First-principles data

a-InGaZnO4 surface at a coverage of 6.9 OH/nm², band of the antisymmetric Si-C stretch of CH3 bonded to Si (mixed with the rock of CH3 bonded to Si; skeletal bend at Si bonded to two C, N and O; one mode per cell) at the reacting site before the step O-H* + O-SiMe2(NMe2)* → (O)2SiMe2* + HNMe2 (earlier: SiMe2(NMe2)2 binds at O-H and loses NMe2 as HNMe2), 1.2 nm² cell by PBEsol (remark: one small patch, and a learned potential made the glass) -> mean bond length ⟨r⟩ of the stretching bonds 1.860 Å
α-cristobalite SiO2(101) surface with 4.9 single silanol groups per nm², band of the O-H stretch of weakly hydrogen-bonded OH bonded to Si (the higher in wavenumber of 2 such; 2 modes per cell) at the reacting site before the step O-H* + HfCp2Me2 → O-Hf(C5H5)2Me* + CH4, 1.6 nm² cell by r2SCAN+rVV10 -> mean bond length ⟨r⟩ of the stretching bonds 0.964 Å, Cartesian IFC between the bonded atoms in the bond direction 48.9 eV/Å², H···O hydrogen bond distance 2.55 Å
clean Ir(111), band of the Hf-N stretch of N bonded to two C and Hf (mixed with the rock of CH3 bonded to N; one mode per cell) at the reacting site after the step Hf(NMe2)4 → Hf(NMe2)3* + NMe2*, 1.0 nm² cell by PBEsol (remark: the product may have lower forms) -> mean bond length ⟨r⟩ of the stretching bonds 2.054 Å
β-Si3N4(0001) with 6.0 NH2 and 6.0 NH per nm², band of the antisymmetric N-H stretch of weakly hydrogen-bonded NH2 bonded to Si (one mode per cell) at the reacting site after the step N-H* + N-Hf(NH2)3* → (N)2Hf(NH2)2* + NH3 (earlier: HfCl4 binds at N-H and loses Cl as HCl, then NH3 replaces the grafted group's Cl with NH2, releasing HCl (three times)), 1.5 nm² cell by PBEsol (remark: the product may have lower forms) -> mean bond length ⟨r⟩ of the stretching bonds 1.021 Å
hydroxylated α-Al2O3(0001) slab bearing 15.3 bridging OH per square nanometer of surface, band of the Si-N stretch of N bonded to two C and Si (one mode per cell) at the reacting site before the step O-H* + O-SiMe2(NMe2)* → (O)2SiMe2* + HNMe2 (earlier: SiMe2(NMe2)2 binds at O-H and loses NMe2 as HNMe2), 1.4 nm² cell by PBEsol -> mean bond length ⟨r⟩ of the stretching bonds 1.774 Å
Si(100)-(2×1) with 0.5 ML OH and 0.5 ML H (one of each on every dimer, OH all on one side of the row), band of the N-C stretch of CH2 bonded to C and N (mixed with the C-C stretch of CH3 bonded to C; the lower in wavenumber of 2 such; one mode per cell) at the reacting site after the step O-H* + Hf(NEtMe)4 → O-Hf(NEtMe)3* + HNEtMe, 1.2 nm² cell by PBEsol (remark: the product may have lower forms) -> mean bond length ⟨r⟩ of the stretching bonds 1.468 Å
half a monolayer of O in threefold-hollow sites on W(110), 2×1, band of the C-H stretch of CH3 bonded to N (the lower in wavenumber of 2 such; one mode per cell) at the reacting site after the step SiMe3(NMe2) → SiMe3* + NMe2*, 1.1 nm² cell by rev-vdW-DF2 (remark: the product may have lower forms) -> mean bond length ⟨r⟩ of the stretching bonds 1.118 Å
bare Ru(0001), band of the symmetric Ru-O stretch of O bonded to three Ru (the higher in wavenumber of 2 such; one mode per cell) at the reacting site after the step RuO4 → RuO3* + O*, 1.0 nm² cell by PBEsol (remark: the product may have lower forms) -> mean bond length ⟨r⟩ of the stretching bonds 1.975 Å
half a monolayer of O in threefold-hollow sites on Mo(110), 2×1, band of the symmetric Si-C stretch of CH3 bonded to Si (one mode per cell) at the reacting site after the step SiMe3(NMe2) → SiMe3* + NMe2*, 1.1 nm² cell by r2SCAN+rVV10 (remark: the product may have lower forms) -> mean bond length ⟨r⟩ of the stretching bonds 1.861 Å, Cartesian IFC between the bonded atoms in the bond direction 15.0 eV/Å²
Ge(100)-(2×1) with 0.5 ML SH and 0.5 ML H (one of each on every dimer, SH all on one side of the row), band of the Hf-S stretch of S bonded to Ge and Hf (mixed with the Ge-S stretch of S bonded to Ge and Hf; one mode per cell) at the reacting site after the step S-H* + HfCl4 → S-HfCl3* + HCl, 1.3 nm² cell by rev-vdW-DF2 (remark: the product may have lower forms) -> mean bond length ⟨r⟩ of the stretching bonds 2.422 Å
OH-covered monoclinic HfO2(-111) (2.3 terminal OH nm⁻², 2.3 bridging OH nm⁻²), band of the Hf-O stretch of O bonded to two Hf and Ru (mixed with the antisymmetric Hf-O stretch of O bonded to three Hf and Ru; Ru-O stretch of O bonded to two Hf and Ru; the higher in wavenumber of 2 such; one mode per cell) at the reacting site after the step O-H* + RuCp2 → O-Ru(C5H5)* + CpH, 1.3 nm² cell by rev-vdW-DF2 (remark: the product may have lower forms) -> mean bond length ⟨r⟩ of the stretching bonds 2.054 Å
AlN(10-10) with 1 ML NH2 atop surface Al and 1 ML H atop surface N (one per site), band of the antisymmetric N-H stretch of NH2 bonded to Hf (2 modes per cell) at the reacting site before the step N-H* + N-Hf(NH2)3* → (N)2Hf(NH2)2* + NH3 (earlier: HfCl4 binds at N-H and loses Cl as HCl, then NH3 replaces the grafted group's Cl with NH2, releasing HCl (three times)), 0.9 nm² cell by r2SCAN+rVV10 -> mean bond length ⟨r⟩ of the stretching bonds 1.013 Å, Cartesian IFC between the bonded atoms in the bond direction 41.5 eV/Å²